DFT-PBEsol run on Na₃AuTe₂ [R3̄c] finished: static k value = 10.0
r2SCAN+D4 run on AlInO₂ [I4mm], uniaxially strained by +2% along [110], zero transverse strain (remark: without LO-TO splitting) finished: highest Γ-point phonon frequency = 629 1/cm
WC run on MgLiCuZn [F4̄3m] finished: theoretical bandgap = 0.00 eV
MS-PBEl run on Pd3Si2 [P-3m1] finished: ΔHf = -0.50 eV atom⁻¹
PET-OMAD-S (machine-learned potential) run on YPd2Sn [Fm-3m], at 10 GPa finished: lowest Γ-point phonon frequency excluding acoustic modes (imaginary reported as negative) = 95.06 1/cm
DFT (r2SCAN) run on Ag₂Cu₂TiTe₄ [I4̄2m], +1.5% biaxial strain in (001), no Poisson relaxation (remark: without LO-TO splitting) finished: highest Γ-point phonon frequency = 268 1/cm
DFT (LDA) run on Sc2AuIn [P4/mmm] (remark: doubtful) finished: avg. Fermi velocity vF = 3.122 10⁵ m/s
r2SCAN+SOC run on Nb₂WMoC₄ [Cm] finished: average volume per atom = 11.0 A^3/atom
DFT-PBEsol run on CsLiSe [P4₂/mmc] finished: C44 = -124.1 GPa
r2SCAN+D3(BJ)-ATM run on Ba₂ScTaO₆ [P4/mmm] (remark: doubtful) finished: hole effective mass (harmonic mean over directions) = 0.838 m₀
PET-OMat-S (machine-learned potential) run on Ga₄AlN₂As₃ [R3m] finished: lowest Γ-point phonon frequency excluding acoustic modes (imaginary reported as negative) = 43.54 1/cm
SOGGA11 run on In₃Al₂P₂Sb₃ [R3m], same cell size and shape as In₃Al₂As₂Sb₃ (remark: without LO-TO splitting) finished: highest Γ-point phonon frequency = 380 1/cm
RS-DDH run on NbBiO5 [P4/n] finished: theoretical smallest valence-to-conduction band gap at the same k-point = 2.266 eV
HSE12s run on YMn₂GeSi [I4mm] finished: net magnetization = 1.62 μB/atom
DFT (r2SCAN) run on AgGeNO [Pmmn] (remark: without LO-TO splitting) finished: highest Γ-point phonon frequency = 850 1/cm
CHGNet 0.3.0 (machine-learned potential) run on Ag₃AlGa₂O₆ [C2/m], +1% [001] uniaxial strain finished: strain energy Es = 0.496 meV/atom, uniaxial stress σ (positive in tension) = 1.327 GPa
DFT-PBEsol run on TiHfO₄ [I4₁/a] finished: average volume per atom = 10.4 A^3/atom
MACE-MPA-0 (machine-learned potential) run on TaNiCu₂ [P4mm] (remark: doubtful: it relaxed to a cell whose proportions differ from the given one's by over 8%) finished: Hill-averaged shear modulus GH = 43.13 GPa, VRH Young's modulus = 117.7 GPa, C11 = 190.0 GPa, C12 = 102.0 GPa, C13 = 139.4 GPa, C33 = 168.5 GPa
DFT (LDA) run on CsSnGaF₆ [P1], -1.2% [001] uniaxial strain finished: strain energy Es = 0.104 meV/atom, uniaxial stress σ (positive in tension) = -0.150 GPa
hybrid DFT (HSE06) run on In₄AlGaAs₄Sb₂ [P1] finished: average volume per atom = 28.5 A^3/atom
DFT (r2SCAN) run on MoNi [Pmma], same cell size and shape as MoRh finished: electronic DOS in a window of about ±0.2 eV centered on the Fermi energy = 0.973 states/eV per atom
MACE-MPA-0 (machine-learned potential) run on Ca₃Pd₂Au [P4/mmm] (remark: without LO-TO splitting) finished: highest Γ-point phonon frequency = 191 1/cm
PBEsol+D3(BJ) run on KHClI [Pm], pressure: 4 GPa finished: average volume per atom = 23.1 A^3/atom
DFT (r2SCAN) run on SnZrCl₆ [R3̄], +0.8% [0001] uniaxial strain finished: average volume per atom = 28.1 A^3/atom
vdW-DF2 run on copper germanium selenide [Cmc2₁] finished: total-energy difference E − E_Imm2 = 19.10 meV/atom
hybrid DFT (HSE06) run on Ru₄RhAl₅ [P4/m] finished: electronic DOS in a window of about ±0.2 eV centered on the Fermi energy = 0.498 states/eV per atom
DFT (r2SCAN) run on HfVS₂Se₂ [C2/m] finished: electronic DOS in a window of about ±0.2 eV centered on the Fermi energy = 0.324 states/eV per atom, spin polarisation near the Fermi level = 72.56 %, maximum spin magnetic moment on a single atom = 1.344 μB
LDA+U run on BaSrZnTeO₆ [F4̄3m] finished: lowest Γ-point phonon frequency excluding acoustic modes (imaginary reported as negative) = -102.0 1/cm, birefringence (ne − no) = 0.000
PET-OMat-S (machine-learned potential) run on CaTiIr₂Ge [I4̄m2] finished: C44 = 32.35 GPa, Poisson's ratio νH in the Hill approximation = 0.383, polycrystalline longitudinal elastic wave velocity vl = 4.188 km s⁻¹, transverse acoustic velocity vT in polycrystalline form = 1.825 km s⁻¹, ΘD (elastic) = 230.6 K
optB88-vdW run on CdIn₂SiO₆ [R3] finished: ΔHf = -1.94 eV atom⁻¹
DFT-PBEsol run on TiHfCu2Ge4 [P4mm] (remark: without LO-TO splitting) finished: highest Γ-point phonon frequency = 256 1/cm
DFT (r2SCAN) run on W2MoGeC4 [P3m1], +1% biaxial strain in the (11-20) plane, other dimensions held finished: nearest-neighbor distance averaged over all atoms = 2.002 Å, minimum first-shell coordination distance d_min of C = 1.954 Å, maximum first-shell bond length around carbon = 2.116 Å